Simulation summary

Within SevenNet-l3i5 (machine-learned potential), BaAl2HfO6 (space group I-42m) is found to have a cell volume per atom of 11 Å³/atom.

TaNi3GeSi3 (space group Pm) was studied in DFT (PBEsol), where its cell volume per atom equals 13 Å³/atom.